the gas-phase dissociative ionization e⁻ + Ga(OMe)2 → Ga(OMe)⁺ + OCH3 + 2 e⁻ was studied in B2GP-PLYP-D3(BJ)//ωB97X-D3(BJ) (remark: not checked against measurements), where its thermochemical threshold at 0 K equals 10.64 eV.
An O atom (of a hydroxyl; neighbours Zn at 2.03 Å (which has 4 O), In at 2.16 Å (5 O), In at 2.41 Å (6 O); H at 1.019 Å; 1.02 Å from the defect) at interstitial H (charge +1; as a hydroxyl; nearest metals Zn at 2.4 Å, Zn at 2.4 Å, In at 2.7 Å, In at 2.8 Å and In at 2.8 Å) in amorphous oxide with a metal composition of In:Ga:Zn = 2:1:3 was studied in LAK on r²SCAN geometries (remark: such values missed their lab check; a learned potential made the glass), where its electric quadrupole coupling constant C_Q of the O-17 nucleus equals 4.03 MHz and its EFG asymmetry parameter η equals 0.78.
InGaZnO4 (R3m) with Ge on 25% of the Ga sites (3.1×10²¹ cm⁻³) (crystal with Ga and Zn in separate layers, periodic array of neutral dopants, at the undoped r2SCAN lattice, no spin-orbit coupling) was studied in TASK on r²SCAN geometries (remark: not checked against measurements), where its dopant scattering strength for electrons 2.69 eV from the band edge at scattering vector 1.12 Å⁻¹, as rms matrix element times cell volume equals 73 eV Å³.
V_Hf in monoclinic hafnia in P2₁/c (charge -4, atom: Hf with 7 O at 1.93 to 2.41 Å, 3.1 Å from the defect) was studied in r²SCAN ΔSCF (remark: such values missed their lab check, which had only other elements; the frozen core may make Hf's shifts 10 to 20% too large), where its Hf 4f binding energy shift with respect to the pristine bulk equals -1.20 eV, its Hf 4f initial-state CLS vs. defect-free bulk equals -1.20 eV and its final-state contribution to the Hf 4f core-level shift relative to the perfect crystal equals 0.00 eV.
the gas-phase dissociative ionization e⁻ + Y(SH)3 → Y(SH)2⁺ + SH + 2 e⁻ was studied in PBE0-D3(BJ)//ωB97X-D3(BJ) (remark: not checked against measurements), where its thermochemical threshold at 0 K equals 10.20 eV.
the reaction Al(N(CH3)2)Br2* → AlBr2* + N(CH3)2* on Al-terminated Al3Ti(110) was studied in harmonic transition-state theory on optB88-vdW//rev-vdW-DF2 (remark: the same calculation in rev-vdW-DF2 missed its lab check on barriers), where its log₁₀ of the forward rate constant k_f (s⁻¹) at 200 °C equals 4.2, its log₁₀ of the forward rate constant k_f (s⁻¹) at 300 °C equals 5.8, its log₁₀ of the forward rate constant k_f (s⁻¹) at 400 °C equals 7.0, its log10 of the site-normalized backward rate constant in s⁻¹ at unit coverages, 300 °C equals 7.8 and its common logarithm of the reaction probability per molecule striking the surface from the gas at 300 °C equals 0.0.
Within PBEsol ΔSCF on r²SCAN+rVV10 geometries, a C atom (bonded to 2 H, O and C) of intact adsorbed EtOH on clean (10-10) surface of GaN (at a coverage of 1.01/nm²) (remark: not checked against measurements; at best metastable, as a reacted form is lower) is found to have a core-level C 1s binding-energy shift (relative to C bonded to 2 H, O and C in gaseous EtOH) of -0.80 eV.
Within ωB97M-V//ωB97X-D3(BJ), the reaction SiCl₂(NCO)(g) + e⁻ → SiCl(NCO)⁺(g) + Cl⁻(g) + e⁻ (remark: not checked against measurements) is found to have a thermochemical threshold at 0 K of 8.53 eV.
Within scalar-relativistic CCSD(T), an isolated system of two neutral lanthanum atoms (lowest state found, E(AB) − E(A) − E(B)) (remark: not checked against measurements) is found to have an interaction energy at a separation of 0.8 Å of 795.3 eV, an interaction energy at a separation of 0.9 Å of 508.9 eV, an interaction energy at a separation of 1 Å of 340.1 eV, an interaction energy at a separation of 1.1 Å of 235.9 eV, an interaction energy at a separation of 1.2 Å of 166.6 eV and an interaction energy at a separation of 1.4 Å of 83.77 eV.
the reaction CCCCC* → CCCC* + C* on Mo(110) was studied in r²SCAN+rVV10//rev-vdW-DF2 (remark: the same calculation in rev-vdW-DF2 missed its lab check), where its barrier height from the adsorbed reactant to the transition state equals 0.87 eV.
B in place of one Si atom 5.1 Å below the Si/Ti-terminated Ti5Si3(0001) surface was studied in rev-vdW-DF2 (remark: this method missed its lab check on pure metals), where its formation energy of substitutional B at the Si site relative to BH₃(g) − 3/2 H₂(g) and Si(s) equals 0.10 eV.
the gas-phase dissociative ionization e⁻ + AlH3(SMe2) → AlH3 + Me2S⁺ + 2 e⁻ was studied in ωB97M-V//ωB97X-D3(BJ) (remark: not checked against measurements), where its thermochemical threshold at 0 K equals 9.44 eV.